First-principles data

r2SCAN predicts that monoclinic Y2O3 (C2/m) (+4.5% biaxial strain in the (010) plane, other dimensions held) has a harmonic average of the effective mass of holes over crystal directions of 1.339 m0, an elastic strain energy of 53.82 meV atom⁻¹ and a direction-averaged in-plane stress σ_ip (positive for tension) of 12.97 GPa.

PBEsol gives Ag2Br2CdI2 (P1) a harmonic average of the effective mass of holes over crystal directions of 0.560 m0, a Hill-averaged shear modulus G_H of 5.25 GPa, a Hill-averaged Young's modulus of 14.02 GPa, a Poisson's ratio (Hill) of 0.335 and a longitudinal acoustic velocity (polycrystalline average) of 2.000 km s⁻¹.

TASK predicts that CBr4N2S3 (Pna21) (at 2 GPa) (remark: doubtful) has a harmonic average of the effective mass of holes over crystal directions of 2.357 m0.

SCAN predicts that Bi2N2O2Si (P-3m1) (cell parameters taken from Bi2CN2O2) has a harmonic average of the effective mass of holes over crystal directions of 0.995 m0 and a median optical transition energy E_med of 4.580 eV.